DFT results

According to PBE, LaYAl2O6 (R32) (-0.5% uniaxial strain along [0001]) has an average transverse strain of 0.090 %. At the PBEsol level, CuInW2O8 (P2) (+2% uniaxial strain along [001]) (remark: doubtful) shows an average transverse strain of -0.714 %. According to r2SCAN, ordered W0.75Mo0.25O3 (I4mm, no. 107) ([001] axis strained uniaxially by -0.8%) has an average transverse strain of 0.131 %. At the PBEsol level, Ca2NH (P-3m1) (-2% uniaxial strain along [0001]) shows an average transverse strain of 0.045 %. According to PBEsol, chalcopyrite As2BeSn ([110] axis strained uniaxially by -0.5%) has an average transverse strain of 0.108 %. At the r²SCAN+D3(BJ) level, CuF2 (Pbca) (+1% uniaxial strain along [100]) shows an average transverse strain of -0.412 %. According to PBEsol, ordered Ta0.5Nb0.5N (P321, no. 150) ([1-100] axis strained uniaxially by -1.5%) has an average transverse strain of 0.394 %. According to PBE, ferroelectric LiNbO3 (R3c) (+0.8% uniaxial strain along [11-20]) has an average transverse strain of -0.187 %. At the PBEsol level, CdCu2O4Sn (P-3m1, no. 164) ([1-100] axis strained uniaxially by -1%) shows an average transverse strain of 0.277 %. According to PBEsol, CdS4SeZn4 (R3m, no. 160) ([11-20] axis strained uniaxially by -1.2%) has an average transverse strain of 0.367 %. At the PBEsol level, NiSc6Te2 (P-62m, no. 189) ([11-20] axis strained uniaxially by -1.6%) shows an average transverse strain of 0.624 %. According to r2SCAN, WZ InP ([0001] axis strained uniaxially by +2%) has an average transverse strain of -0.414 %. At the LDA level, ordered Si0.5Ge0.5 (R-3m, no. 166) ([0001] axis strained uniaxially by +1.5%) shows an average transverse strain of -0.249 %. At the LDA level, MoCoAl10 (R-3) (-0.5% uniaxial strain along [1-100]) shows an average transverse strain of 0.162 %. According to rev-vdW-DF2, Se3TaTeW (P3m1, no. 156) ([1-100] axis strained uniaxially by -1%) has an average transverse strain of 0.218 %. At the r2SCAN level, BrFMg (P63/mmc, no. 194) ([1-100] axis strained uniaxially by -1.2%) shows an average transverse strain of 0.577 %.